First-principles data

When TiIrSi in Pnma is calculated with HSE12s, the density of states within about 0.4 eV of the Fermi level is 0.507 states/eV per atom.
When CuAg₃Au₃In₅ in P3m1 is calculated with PET-OMat-S (machine-learned potential), the elastic constant C44 is 17.14 GPa, the Poisson's ratio (Hill average) is 0.388, the longitudinal speed of sound in a polycrystal is 2.922 km/s, the transverse speed of sound in a polycrystal is 1.248 km/s and the elastic Debye temperature is 148.6 K.
When BaAlInPo4 in P422 is calculated with HSE, the median energy of the optical transitions is 4.146 eV.
When KBi2NbO6 in C2/m is calculated with MS2 (remark: doubtful: it includes the strain energy of another functional's geometry), the energy of formation is -1.96 eV per atom.
When Ta₅Ag₃ in C2/m is calculated with DFT-LDA, the density of states within about 0.2 eV of the Fermi level is 0.862 states/eV per atom.
When TbNi₄Au in F4̄3m is calculated with GGA-PBEsol, the net moment is 1.15 μB per atom.
When C₁₈Br₆ in Fdd2 (P = 4.5 GPa) is calculated with SevenNet-l3i5+D3(BJ) (machine-learned potential) (remark: without LO-TO splitting), the top optical phonon is 2180 cm⁻¹.
We ran r²SCAN on Ag₄Ge₂S₄TeSe in Cm (+2% biaxial (001) strain at constant perpendicular cell length) and found that its calculated band gap is 0.73 eV.
When SrIr₂O₆ in P3̄1m is calculated with r²SCAN, the calculated band gap is 0.00 eV.
We ran r2SCAN+rVV10 on V₂MoTiN₄ in P6̄m2 and found that its volume is 9.2 Å³ per atom.
When GeF₄ in Fdd2 is calculated with rev-vdW-DF2, the density is 3.018 g/cm³, the mean distance to the nearest neighbour is 1.713 Å and the mean distance from the Ge site to its 4 nearest neighbours is 1.714 Å. In the lab, GeF4 (I-43m) shows a density of 3.148 g/cm³ (solid).
When Mn6PtAl in Pm-3 is calculated with HSE, the net moment is 2.97 μB per atom.
When BeHg3SeTe3 in Amm2 is calculated with B3PW91, the onset of strong absorption (10 per μm) is 2.279 eV, the reflectance at 589 nm is 29.01 %, the refractive index at 589 nm is 3.280, the extinction coefficient at 589 nm is 0.404, the refractive index at 193 nm is 1.977 and the extinction coefficient at 193 nm is 1.820.
When K₂AuI₃Br₂ in P1̄ is calculated with GGA-PBEsol, the energy of formation is -1.01 eV per atom.
When GeS in Imma (P = 3 GPa) is calculated with MS-B86bl, the calculated band gap is 0.29 eV. In the lab, GeS (orthorhombic, Pnma) at ambient pressure shows a band gap of 1.65 eV (direct).
When epsilon-InSe in P6̄m2 (uniaxial strain ε = +3.6% along [112̄0]) is calculated with r2SCAN+D3(BJ), the volume is 30.0 Å³ per atom.